WC+SOC run on HfTi3Al2 (P-3m1) finished: electronic density of states near the Fermi level (within about 0.4 eV) = 1.019 states/eV per atom
DFT-PBEsol run on Zr-Ta-Co-Ni compound ZrTaCoNi3 (R3m) finished: enthalpy of formation = -0.31 eV per atom
DFT-PBEsol run on Mg2Cd3SeTe4 (R3m), (11-20) surface, 9.0 Å film finished: surface energy γ = 0.30 J/m2
DFT-HSE06 run on TaGaOBr4 (P1) finished: computed energy band gap = 1.95 eV